Simulation summary

LaRhPdSbAs (space group P4/nmm); TASK; density of states within about 0.2 eV of the Fermi energy: 0.380 states/eV per atom
B-Ta2O5 (space group C2/c), Ce substituting for Ta, 1 in 12; DFT-PBEsol; theoretical width of the largest electronic gap close to EF: 2.079 eV; theoretical E_gap (HOMO-LUMO): 0.000 eV [lab value: undoped Ta2O5 (phase not stated): band gap = 3.9 eV]
RbHS(112̄0) slab (space group No. 160), 15.5 Å film; DFT-r2SCAN; VBM depth below vacuum: 4.82 eV
Y₇Ga₃N₂ (space group No. 10), silicon atom occupying a gallium lattice site (Si_Ga) (12-fold site), 1 in 6; DFT-r2SCAN; density of states within about 0.4 eV of the Fermi energy: 0.422 states/eV per atom
Ba2CuN2 (space group I4/mmm), Sr substituting for Ba, 1 in 10; DFT-HSE06; substitution energy E_sub: -0.14 eV
Cu3SnSb (space group P21/m); DFT-r2SCAN; isotropic aggregate VS: 1.534 km/s; Debye temperature (elastic): 201.3 K
Ti₃Cu₄Al₂(112̄0) slab (space group No. 164), 8.5 Å film; DFT-r2SCAN; work function: 4.30 eV
L21 TiCu₂Al, hafnium atom occupying a titanium lattice site (Hf_Ti), 1 in 8; HSE12s; density of states within about 0.4 eV of the Fermi energy: 0.334 states/eV per atom
K5AuP2 (space group P63/mmc), Rb substituting for K (next to 7 K and 4 P), 1 in 30; WC (remark: doubtful: it includes the strain energy of another functional's geometry); substitution energy E_sub: 0.03 eV
Pb₄SeTe₃ (space group No. 12), neutral tellurium vacancy (V_Te) (site 1 of 3), 48-atom cell, from the pure elements; DFT-r2SCAN; E_f: 2.41 eV
BaMg6Ga4 (space group P-6m2); rev-vdW-DF2; density of states within about 0.4 eV of the Fermi energy: 0.314 states/eV per atom
Ti₃Al₇ (space group No. 2); DFT-r2SCAN; a-axis lattice constant: 3.896 Å; unit-cell edge length b: 5.630 Å; c lattice constant: 7.501 Å
CdHg₂SeTe₂(1 0 0) slab (space group No. 44), 4.5 Å film; HISS+SOC (remark: doubtful: it includes the strain energy of another functional's geometry); E_surf: 0.17 J/m2
ScPdGa(112̄0) slab (space group No. 187), 8.7 Å film; DFT-r2SCAN; work function: 4.29 eV
Hg₂Zn₂Se₃Te (space group No. 160), neutral zinc vacancy (V_Zn) (site 2 of 2), 32-atom cell, from the pure elements; vdW-DF2 (remark: doubtful: it includes the strain energy of another functional's geometry); E_f: 1.38 eV
ThRh2B2C (space group I4/mmm), N substituting for B, 1 in 10; r2SCAN+rVV10; density of states within about 0.4 eV of the Fermi energy: 0.249 states/eV per atom
GeSi₅ (space group No. 146), neutral germanium vacancy (V_Ge) (site 2 of 2), 48-atom cell; r2SCAN0; largest single-site spin moment (m_max): 0.000 Bohr magnetons
Sc4AlAs3Se3 (space group Pmm2); DFT-r2SCAN; Debye temperature (elastic): 176.0 K
Sc₃RhPt₃ (space group No. 148); HSE12s; density of states within about 0.4 eV of the Fermi energy: 0.380 states/eV per atom
Hf₃Ru₂NiGa₂Al (space group No. 38); DFT-PBEsol; average volume per atom: 16.0 Å³ per atom
Mg₂IrZn₂(0 0 1) slab (space group No. 15), 9.9 Å film; DFT-HSE06; density of states within about 0.2 eV of the Fermi energy: 0.266 states/eV per atom
Mg₅LaAg₄ (space group No. 123); DFT-PBEsol; bulk modulus K: 59 GPa
scheelite-type ZrSiO₄, arsenic atom occupying a silicon lattice site (As_Si), 1 in 4; DFT-r2SCAN; substitution energy E_sub: 6.73 eV
V₆SnGe (space group No. 200); DFT-r2SCAN; a-axis lattice constant: 4.838 Å